PET-MAD-S 1.6 (machine-learned potential) run on GeGaSbTe4, aluminum atom occupying a germanium lattice site in a sheet, 1-in-4 replacement finished: substitution energy E_sub = -0.9 eV
DFT-PBE run on Li11Mg [P-6m2, #187], cadmium atom occupying a lithium lattice site (site 4 of 6), 1-in-44 replacement (remark: doubtful: it includes the strain energy of another functional's geometry) finished: substitution energy E_sub = -0.7 eV
PET-OMAD-S (machine-learned potential) run on CdI2-type PtSe2, tellurium atom occupying a selenium lattice site, 1-in-18 replacement (remark: doubtful: it includes the strain energy of another functional's geometry) finished: substitution energy E_sub = 0.2 eV
SevenNet-l3i5 (machine-learned potential) run on LaB5C [P4mm, #99], phosphorus atom occupying a carbon lattice site, 1-in-4 replacement finished: substitution energy E_sub = -0.1 eV
DFT-PBEsol run on Pb2TeS [R-3m, #166], oxygen atom occupying a sulfur lattice site, 1-in-7 replacement finished: substitution energy E_sub = -0.4 eV
DFT-PBE run on Mg4Zn3O7 [C2/m, #12], nitrogen atom occupying an oxygen lattice site (site 4 of 4), 1-in-21 replacement finished: substitution energy E_sub = 5.1 eV
DFT-PBE run on SnSi4C5 [P3m1], B substituting for C (site 3 of 5), 1 in 15 (remark: doubtful) finished: substitution energy E_sub = 1.7 eV
DFT-r2SCAN run on YBiO4 [I41/amd, #141], lead atom occupying an yttrium lattice site, 1-in-4 replacement finished: substitution energy E_sub = 7.8 eV
DFT-r2SCAN run on antifluorite Li2Se, chlorine atom occupying a selenium lattice site, 1-in-16 replacement finished: substitution energy E_sub = 1.6 eV
MACE-MPA-0+D3(BJ) (machine-learned potential) run on Mg2TiSiO6 [R3, #146], boron atom occupying a silicon lattice site, 1-in-4 replacement finished: substitution energy E_sub = 2.1 eV
PET-OMat-S (machine-learned potential) run on HfZrTi2O8 [Imm2], Ta substituting for Ti (site 1 of 2), 1 in 6 finished: substitution energy E_sub = 0.1 eV
DFT (LDA) run on RbMo3Te3 [P63/m], K substituting for Rb, 1 in 4 finished: substitution energy E_sub = 0.1 eV
PET-OMat-S (machine-learned potential) run on half-Heusler LiZnP, nickel atom occupying a lithium lattice site, 1-in-16 replacement finished: substitution energy E_sub = 1.8 eV
DFT-PBE run on θ-Al2Cu [I4/mcm, #140], platinum atom occupying a copper lattice site, 1-in-8 replacement (remark: doubtful: it includes the strain energy of another functional's geometry) finished: substitution energy E_sub = -1.7 eV
DFT (LDA) run on PtPd2 [P-3m1, #164], ruthenium atom occupying a palladium lattice site (next to 12 Pd), 1-in-16 replacement (remark: doubtful: it includes the strain energy of another functional's geometry) finished: substitution energy E_sub = 0.5 eV
DFT-r2SCAN run on Co3NiSi4 [R3, #146], copper atom occupying a nickel lattice site, 1-in-4 replacement finished: substitution energy E_sub = 1.5 eV
DFT-PBE run on zincblende GaBi, germanium atom occupying a gallium lattice site, 1-in-16 replacement (remark: doubtful: it includes the strain energy of another functional's geometry) finished: substitution energy E_sub = 0.6 eV
r²SCAN+D3(BJ) run on HfZrS4 [P-3m1, #164], antimony atom occupying a sulfur lattice site (next to 3 Hf), 1-in-16 replacement finished: substitution energy E_sub = 3.6 eV
r²SCAN+D3(BJ) run on GaS [R-3m], Zn substituting for Ga, under +2.4% of biaxial strain in the (0001) plane, 1 in 14 (remark: doubtful: it includes the strain energy of another functional's geometry) finished: substitution energy E_sub = 0.7 eV
DFT-r2SCAN run on Co3NiSi8 [Cmmm, #65], gold atom occupying a cobalt lattice site (site 2 of 2), 1-in-6 replacement finished: substitution energy E_sub = 2.3 eV
DFT-PBEsol run on In2GaAlAs4 [R3m, #160], cadmium atom occupying a gallium lattice site, 1-in-4 replacement finished: substitution energy E_sub = 0.9 eV
RPBE run on CuAlCr4S8 [I-4m2, #119], antimony atom occupying a sulfur lattice site (next to 3 Cr and 1 Cu), 1-in-16 replacement (remark: doubtful: it includes the strain energy of another functional's geometry) finished: substitution energy E_sub = 2.5 eV
DFT-PBEsol run on InGa2AsSb2 [P3m1], Pb substituting for Ga (next to 3 As and 1 Sb), 1 in 8 finished: substitution energy E_sub = 0.7 eV
PET-OMAD-S (machine-learned potential) run on TaMoS2Se2 [P-6m2, #187], arsenic atom occupying a sulfur lattice site, 1-in-8 replacement (remark: doubtful: it includes the strain energy of another functional's geometry) finished: substitution energy E_sub = 1.3 eV
MACE-MPA-0+D3(BJ) (machine-learned potential) run on InP [I-4m2, #119], tin atom occupying an indium lattice site, +2% (001) epitaxial strain, dopant fraction 1/16 finished: substitution energy E_sub = 0.6 eV
MACE-MPA-0 (machine-learned potential) run on SnSi5 [P3m1, #156], indium atom occupying a tin lattice site, 1-in-4 replacement finished: substitution energy E_sub = 0.4 eV
PET-OMat-S (machine-learned potential) run on NbWTe4 [P-6m2, #187], iodine atom occupying a tellurium lattice site (next to 3 W), 1-in-16 replacement (remark: doubtful: it includes the strain energy of another functional's geometry) finished: substitution energy E_sub = 0.8 eV
DFT-r2SCAN run on NbMoSe4 [P-6m2, #187], tantalum atom occupying a molybdenum lattice site, 1-in-4 replacement (remark: doubtful: it includes the strain energy of another functional's geometry) finished: substitution energy E_sub = -0.6 eV
PBEsol+D3 run on SrLaGaO4 [I4mm, #107], lead atom occupying a gallium lattice site, 1-in-5 replacement (remark: doubtful: it includes the strain energy of another functional's geometry) finished: substitution energy E_sub = 5.5 eV
DFT-r2SCAN run on KNbO3 [P4mm, #99], rubidium atom occupying a potassium lattice site, 1-in-8 replacement finished: substitution energy E_sub = 0.4 eV
PET-OMat-S (machine-learned potential) run on InBP2 [R3m], Al substituting for In, 1 in 7 finished: substitution energy E_sub = -1.5 eV
DFT-PBEsol run on GeSi4C [P3m1, #156], arsenic atom occupying a germanium lattice site, 1-in-4 replacement finished: substitution energy E_sub = 1.0 eV